formula  symmetry  case  functional  γ_surf [J m-2]
orthorhombic TmAlSi  Cmcm  (001)-oriented surface  r²SCAN  1.34
tetragonal BeGeSb2  I-42d  (116)-oriented surface  r²SCAN  0.73